1. beta-Ta2N, neutral H at an interstitial site, 27 atoms/cell: DFT (PBEsol) electronic DOS in a window of about ±0.4 eV centered on the Fermi energy 0.397 states/eV per atom
2. tetragonal Pb2CdSnTe4 (P4mm), P incorporated on the Te sublattice (next to 1 Cd, 1 Pb and 4 Sn), on 1 of 16 sublattice sites: r2SCAN meta-GGA electronic DOS in a window of about ±0.4 eV centered on the Fermi energy 0.245 states/eV per atom
3. tetragonal LaRhAl4Si2 (P4/mmm): HISS+SOC electronic DOS in a window of about ±0.4 eV centered on the Fermi energy 0.224 states/eV per atom
4. cubic BaPdSi (P2_13): r2SCAN meta-GGA electronic DOS in a window of about ±0.4 eV centered on the Fermi energy 0.312 states/eV per atom
5. rhombohedral Zr2InC (R-3m): DFT (PBEsol) electronic DOS in a window of about ±0.4 eV centered on the Fermi energy 0.365 states/eV per atom
6. orthorhombic HfTi2Ir2PdZnIn2 (Amm2): HSE06 hybrid DFT electronic DOS in a window of about ±0.4 eV centered on the Fermi energy 0.378 states/eV per atom
7. orthorhombic Sc4GeTe3 (Cmmm), Sb incorporated on the Ge sublattice, on 1 of 4 sublattice sites: DFT-LDA electronic DOS in a window of about ±0.4 eV centered on the Fermi energy 0.554 states/eV per atom
8. tetragonal MgLa2CoC (P4/mmm), B incorporated on the C sublattice, on 1 of 6 sublattice sites: BEEF-vdW electronic DOS in a window of about ±0.4 eV centered on the Fermi energy 0.724 states/eV per atom
9. rhombohedral Nb3Mo3Pt2 (R32): DFT (PBEsol) (remark: doubtful) electronic DOS in a window of about ±0.4 eV centered on the Fermi energy 1.116 states/eV per atom
10. orthorhombic NbMo11Al4 (Amm2), neutral Mo vacancy (site 5 of 6), 32 atoms/cell: rev-vdW-DF2 electronic DOS in a window of about ±0.4 eV centered on the Fermi energy 0.592 states/eV per atom
11. cubic Ru9Zn7Sb8 (Fm-3m), In incorporated on the Zn sublattice (8-fold site), on 1 of 7 sublattice sites: OFR2 electronic DOS in a window of about ±0.4 eV centered on the Fermi energy 0.506 states/eV per atom
12. LaPd6Bi (P4/mmm), Sn substituting for Bi, 1 in 4: optB88-vdW electronic DOS in a window of about ±0.4 eV centered on the Fermi energy 0.362 states/eV per atom
13. orthorhombic Ta2Nb10Sn3As (Pmmm), Pb incorporated on the Sn sublattice (next to 10 Nb and 2 Ta), on 1 of 6 sublattice sites: WC electronic DOS in a window of about ±0.4 eV centered on the Fermi energy 1.010 states/eV per atom
14. orthorhombic La2MnPd3Sb4 (C222), In incorporated on the Sb sublattice (site 2 of 3), on 1 of 12 sublattice sites: v2-sregTM (remark: not the ground state) electronic DOS in a window of about ±0.4 eV centered on the Fermi energy 0.514 states/eV per atom, spin polarization P close to the Fermi level -27.72 %, M_tot per cell 11.97 μ_B, largest local magnetic moment (spin contribution) 3.643 μ_B
15. NiAs-type TiSe, Ru incorporated on the Ti sublattice, on 1 of 18 sublattice sites: r2SCAN meta-GGA electronic DOS in a window of about ±0.4 eV centered on the Fermi energy 0.746 states/eV per atom
16. La4HfZrRu2As4O4 (I-42m): optB88-vdW electronic DOS in a window of about ±0.4 eV centered on the Fermi energy 0.283 states/eV per atom
17. Ca2Ir4ZnGe3 (C222): HSE06 hybrid DFT electronic DOS in a window of about ±0.4 eV centered on the Fermi energy 0.288 states/eV per atom
18. rhombohedral Ti2W2C3 (R3m): vdW-DF3-opt1 electronic DOS in a window of about ±0.4 eV centered on the Fermi energy 0.453 states/eV per atom
19. tetragonal BaIr4Ge6 (I-42m), neutral Ge vacancy (site 1 of 2), 33 atoms/cell: HSE06 hybrid DFT electronic DOS in a window of about ±0.4 eV centered on the Fermi energy 0.197 states/eV per atom
20. cubic IrRhZnGa (F-43m): LDA (VWN) electronic DOS in a window of about ±0.4 eV centered on the Fermi energy 0.291 states/eV per atom
21. cubic CaMgAgGa (F-43m), Au incorporated on the Ag sublattice, on 1 of 8 sublattice sites: r2SCAN meta-GGA electronic DOS in a window of about ±0.4 eV centered on the Fermi energy 0.412 states/eV per atom
22. tetragonal Au4InSnSb2 (I4/mmm), Pd incorporated on the Au sublattice (next to 2 In, 2 Sb and 2 Sn), on 1 of 16 sublattice sites: HISS (remark: doubtful) electronic DOS in a window of about ±0.4 eV centered on the Fermi energy 0.399 states/eV per atom
23. cubic Cu4ZnSn (F-43m), Cd incorporated on the Sn sublattice, on 1 of 4 sublattice sites: HSE06 hybrid DFT electronic DOS in a window of about ±0.4 eV centered on the Fermi energy 0.310 states/eV per atom
24. NbSn2S6, neutral Nb vacancy in a sheet, 36 atoms/cell: SOGGA electronic DOS in a window of about ±0.4 eV centered on the Fermi energy 0.476 states/eV per atom
25. cubic CaYRhPd (F-43m): r2SCAN meta-GGA electronic DOS in a window of about ±0.4 eV centered on the Fermi energy 0.426 states/eV per atom
26. monoclinic La3Ni4Ga2 (C2/m), Al incorporated on the Ga sublattice, on 1 of 6 sublattice sites: DFT-LDA electronic DOS in a window of about ±0.4 eV centered on the Fermi energy 0.801 states/eV per atom
27. TiTaC2 (I41/amd), N substituting for C, 1 in 16: HSE06 hybrid DFT electronic DOS in a window of about ±0.4 eV centered on the Fermi energy 0.220 states/eV per atom
28. Sr4Mg3 (Cmmm), Cd substituting for Mg, 1 in 12: DFT-LDA electronic DOS in a window of about ±0.4 eV centered on the Fermi energy 1.083 states/eV per atom
29. tetragonal NiCuZnAl (P4mm), neutral Cu vacancy, 32 atoms/cell: DFT (PBEsol) electronic DOS in a window of about ±0.4 eV centered on the Fermi energy 0.365 states/eV per atom
30. A15 Ta3Sn: BLYP electronic DOS in a window of about ±0.4 eV centered on the Fermi energy 1.023 states/eV per atom
31. NbS3-I, Zr incorporated on the Nb sublattice (site 2 of 2), 12.5% Zr doping: rVV10 electronic DOS in a window of about ±0.4 eV centered on the Fermi energy 0.232 states/eV per atom
32. hexagonal ordered NbSe1.5Te0.5 (P-6m2), neutral Te vacancy, 36 atoms/cell: HSE06+D3(BJ) electronic DOS in a window of about ±0.4 eV centered on the Fermi energy 0.585 states/eV per atom